Ag<sub>2</sub>LiGaF<sub>6</sub> [Fm-3m]; DFT (LDA) (remark: doubtful: it includes the strain energy of another functional's geometry); ΔH<sub>f</sub>: -2.2 eV atom⁻¹
LiRh2Al [Fm-3m]; DFT (r2SCAN); ΔH<sub>f</sub>: -0.7 eV atom⁻¹
Mg3Zr2TiN6 [C2/m]; optB88-vdW; ΔH<sub>f</sub>: -1.8 eV atom⁻¹
MgAg<sub>2</sub>SnS<sub>4</sub> [I-42m]; SevenNet-l3i5 (machine-learned potential); ΔH<sub>f</sub>: -0.5 eV atom⁻¹
RbKTl<sub>2</sub>Cl<sub>4</sub> [P2/m]; hybrid DFT (HSE06); ΔH<sub>f</sub>: -1.6 eV atom⁻¹
La<sub>4</sub>Ti<sub>2</sub>MgZnN<sub>2</sub> [I4/mmm]; DFT-PBEsol; ΔH<sub>f</sub>: -0.7 eV atom⁻¹
Sr<sub>2</sub>PtPd<sub>3</sub> [R-3m]; rev-vdW-DF2; ΔH<sub>f</sub>: -0.7 eV atom⁻¹
LaAuGa<sub>2</sub> [R-3m]; r2SCAN+SOC (remark: doubtful: it includes the strain energy of another functional's geometry); ΔH<sub>f</sub>: -0.7 eV atom⁻¹
Hf<sub>3</sub>TiRh<sub>2</sub> [P4/mmm]; vdW-DF2; ΔH<sub>f</sub>: -0.6 eV atom⁻¹
MgNi<sub>2</sub>Ga [P4/mmm]; DFT (r2SCAN); ΔH<sub>f</sub>: -0.3 eV atom⁻¹
Li<sub>2</sub>PbGeS<sub>4</sub> [I-42m]; DFT-PBEsol; ΔH<sub>f</sub>: -0.9 eV atom⁻¹
LaAuPdIn [R3m]; DFT (r2SCAN); ΔH<sub>f</sub>: -0.8 eV atom⁻¹